Calculated properties

Formula & Case & Theory & Remark & log10 of the net rate per site in s⁻¹ at 150 °C, ignoring competing reactions & log10 of the net rate per site in s⁻¹ at 250 °C, ignoring competing reactions & log10 of the net rate per site in s⁻¹ at 350 °C, ignoring competing reactions \\
\hline
amorphous SiO2 with 4.1 OH per nm² & reaction [C7H17NO2Si]H* + Hf(NMe2)4 → [C7H17NO2Si]Hf(NMe2)3* + HNMe2 (Hf(NMe2)4 = tetrakis(dimethylamido)hafnium) at a full inhibitor layer of (3-aminopropyl)triethoxysilane (bound by APTES + H* → SiC7H18NO2* + C2H6O; 1.4 per nm²), less one molecule per cell,, 1.45 nm² cell, gas at 10 Pa & transition-state theory on HSE06-D3(BJ)//r2SCAN+rVV10 & not checked against measurements; one patch of a glass that a learned potential made; other bonds change too; the slab has a lower form; with estimated vibrations & -2.9 & -3.4 & -3.7 \\